| compound | symmetry | system | method | remark | result |
|---|---|---|---|---|---|
| rhombohedral In4SeS | #166 | at 4 GPa | HSE06 | - | N(E) within ~0.4 eV of EF 0.303 states/eV per atom |
| hexagonal W3NbS4Se4 | #187 | -3% biaxial strain in the (0001) plane | GFN1-xTB (tight binding) | - | N(E) within ~0.4 eV of EF 0.477 states/eV per atom |
| Zr2Nb2Ta4SiGe3 | I4mm | - | r2SCAN-L | - | N(E) within ~0.4 eV of EF 0.441 states/eV per atom |
| orthorhombic WAs | #63 | +1.5% biaxial strain in the (001) plane | PBEsol | - | N(E) within ~0.4 eV of EF 0.562 states/eV per atom; strain-induced change in total energy 5.886 meV atom⁻¹; mean in-plane stress σ∥ (positive = tensile) 4.020 GPa |
| orthorhombic NbMoS4 | #51 | - | mBEEF | - | N(E) within ~0.4 eV of EF 0.477 states/eV per atom |
| orthorhombic Ni3Co3GeSi5 | #25 | -1.5% biaxial strain in the (001) plane | TASK | - | N(E) within ~0.4 eV of EF 0.290 states/eV per atom; spin polarisation in the vicinity of the Fermi level -24.04 %; largest local magnetic moment (spin contribution) 0.605 Bohr magnetons |
| monoclinic Mn5B2 | #15 | - | LDA | - | N(E) within ~0.4 eV of EF 1.195 states/eV per atom; spin polarisation in the vicinity of the Fermi level 4.57 %; largest local magnetic moment (spin contribution) 0.535 Bohr magnetons |
| rhombohedral WZr3Se8 | #166 | - | LDA | - | N(E) within ~0.4 eV of EF 0.460 states/eV per atom |
| orthorhombic Al3Ag3Y3SrBa2 | #44 | on the lattice of Ba2SrY3Ag3In3 | BLYP | - | N(E) within ~0.4 eV of EF 0.772 states/eV per atom |
| orthorhombic Ta2PdO6 | #65 | - | PBEsol | - | N(E) within ~0.4 eV of EF 0.396 states/eV per atom; ΔE relative to the P42/mnm configuration 36.87 meV atom⁻¹ |
| trigonal Cr3Nb3C2N4 | #156 | - | r2SCAN | - | N(E) within ~0.4 eV of EF 0.404 states/eV per atom; spin polarisation in the vicinity of the Fermi level 27.61 %; largest local magnetic moment (spin contribution) 2.609 Bohr magnetons |
| monoclinic CoRu5Nb2Ta2 | #8 | Cm order with 80% unlike pairs | BEEF-vdW | - | N(E) within ~0.4 eV of EF 0.659 states/eV per atom |
| Au2FeGeSe4 | Pmn21 | - | PBEsol | not the ground state | N(E) within ~0.4 eV of EF 0.495 states/eV per atom; spin polarisation in the vicinity of the Fermi level -44.38 %; largest local magnetic moment (spin contribution) 2.923 Bohr magnetons |
| monoclinic TaPd3TeSe7 | #6 | +2.4% uniaxial strain along [001] | r2SCAN+SOC | - | N(E) within ~0.4 eV of EF 0.369 states/eV per atom |
| tetragonal Zr4YO10 | #87 | +3% shear strain between [110] and [001] | r2SCAN | - | N(E) within ~0.4 eV of EF 0.516 states/eV per atom; strain-induced change in total energy 2.158 meV atom⁻¹; shear stress 2.017 GPa |
| orthorhombic Ru3CoMn2Ca3Sb6 | #22 | - | PBEsol | doubtful | N(E) within ~0.4 eV of EF 0.674 states/eV per atom; spin polarisation in the vicinity of the Fermi level -12.22 %; largest local magnetic moment (spin contribution) 2.793 Bohr magnetons |